DFT results

Formula & Symmetry & Theory & Average volume per atom [Å³ per atom] \\
\hline
Zn2La4O & I4/mmm & r2SCAN & 27.0 \\
MoW5Ta6 & Immm & EAM (force field) & 16.8 \\
SnY2S & I4_1/amd & HSE06 & 25.8 \\
BiLi6Sb & C2/m & PBEsol & 19.9 \\
YScTa2Ir4P4 & Pm & PET-OMAD-S (machine-learned potential) & 17.7 \\
MgBaO2 & P4/nmm & PBEsol & 14.9 \\
Li10ZnAgCu2 & C2 & HSE12 & 16.1 \\
Sn5In & Cmmm & BEEF-vdW & 28.8 \\
Ti2CrCN2 & Immm & PBEsol & 9.1 \\
Pt4RhCuTi6 & I4/mmm & r2SCAN+SOC & 14.9 \\
NbAg6SbSe6Te2 & R3m & HSE06 & 34.6 \\
W8Mo & I4/mmm & EAM (force field) & 15.9 \\
VSn2Se6 & P-31m & r2SCAN+D3(BJ) & 24.4 \\
GaAl2B3N6 & P31m & PET-OMat-S (machine-learned potential) & 8.5 \\
PdLa2 & R-3m & PBEsol & 29.7 \\
In2Ga3As4Bi & F222 & r2SCAN & 26.8 \\